Simulation summary

[r2SCAN meta-GGA] SrZnPd2Ga (I-4m2): density = 7.204 g/cm3, mean distance to the closest neighbouring atom = 2.697 Å, unit-cell parameter a = 4.322 Å, unit cell dimension c = 10.75 Å, mean Zn-site bond distance (CN = 4) = 2.535 Å